DFT results

compound & space group & case & theory & remark & E_vac − E_VBM [eV] & experimental value \\
\hline
Ge2Sc2Se2Te3 & Cm, monoclinic & (010) surface plane, slab thickness = 5.7 Å & GGA-PBE & - & 4.7 & - \\
SnSeO4 & - & freestanding sheet & GGA-PBE & - & 7.5 & - \\
InGaPSb & P3m1, trigonal & (11-20) surface plane, slab thickness = 4.2 Å & GGA-PBE & - & 5.3 & - \\
CaH2 & Fm-3m & (110) surface, 22.8 Å film & HSE & - & 3.1 & - \\
beta-GaS & P63/mmc & sheet, 1 layer & revPBE+D3(BJ) & - & 6.2 & GaS (P63/mmc): ionisation energy 6.5 eV \\
Li2ClF & P4/mmm & (110) surface, 11.9 Å film & PBEsol+D3(BJ) & doubtful: the cells may differ in a second way, such as a distortion that only some of them made, so their differences needn't come from the stated change & 7.3 & - \\
Sn2SSe & Amm2, orthorhombic & freestanding sheet, 3L & LDA & doubtful & 4.6 & - \\
LiInSe2 (lithium selenoindate) & Pna21, orthorhombic & (010) surface plane, slab thickness = 12.8 Å & PBE0@PBE & - & 7.1 & - \\